First-principles data

According to r2SCAN, the (10-10) surface of ScWC2 [P63/mmc] has a work function φ of 3.7 eV.
At the r2SCAN level, the (20-1) FeCoSi2 surface [P2_1] shows a work function φ of 5.0 eV.